Task: estimate the r2SCAN result for a Ga atom (bonded to 4 O; 3.25 Å from the defect) at interstitial H (charge -1; as a hydroxyl; nearest metals Ga at 2.3 Å, Ga at 2.4 Å, Ga at 2.4 Å, Zn at 2.7 Å and Ga at 3.1 Å) in amorphous ternary oxide containing gallium and zinc in a mole ratio of 5 to 1 (remark: not checked against measurements; a learned potential made the glass; metals trap two of the electrons; includes a lasting rearrangement of the glass; without the cell's charged background, about 0.2 eV higher per unit of positive charge; with the core hole its sign may differ).
Answer: initial-state Ga 1s binding-energy shift (relative to its element's mean in the defect-free film) 0.42 eV and initial-state Ga 1s binding-energy shift (relative to the same atom without the defect) -0.06 eV